HSE06 on r²SCAN+rVV10 geometries gives an unsupported 6-cation-layer HfO2 (001) slab cleaved from the centrosymmetric orthorhombic Pbcn phase (Miller indices referred to a 4.9 × 5.7 × 5.2 Å cell, 2 H2O adsorbed per 28 Å² surface cell on each side) (remark: not checked against measurements; sensitive to the arrangement of H; the k-mesh can miss a band edge) an electron affinity (from the bulk band edge, mean of both faces) of 1.41 eV.
one-shot HSE06 on r²SCAN+rVV10 orbitals and geometries gives a free-standing (100) film of 6 cation layers cut from monoclinic (P21/c) ZrO2 (with 2 HCl taken up on each face per 28 Å² cell) (remark: not checked against measurements; sensitive to the arrangement of H; the k-mesh can miss a band edge) an electron affinity (from the bulk band edge, mean of both faces) of 4.06 eV.